{"formula": "bare W(110) versus amorphous Si3N4 with surface densities of 4.3 nm⁻² NH2 and 4.3 nm⁻² NH", "case": "initial uptake of (cyclopentadienyl)trimethoxohafnium after the inhibitor acetic acid (100 Pa; a layer with a one-molecule gap in each cell wherever it stays), precursor partial pressure 10 Pa", "xc": "transition-state theory on rev-vdW-DF2//r2SCAN+rVV10 (no better than guessing on published processes)", "remark": "this method missed its lab check on sticking probabilities; first steps on ideal surfaces, not a film's selectivity; one patch of a glass that a learned potential made; the slab has a lower form; this approach missed its lab check on selectivity; uptake on Si3N4 may be too low; uptake on W(110) may be too low", "log10 of the uptake rate on W(110) over that on Si3N4 (150 °C)": -14.8, "log10 of the uptake rate on W(110) over that on Si3N4 (250 °C)": -12.1, "log10 of the uptake rate on W(110) over that on Si3N4 (350 °C)": -10.3}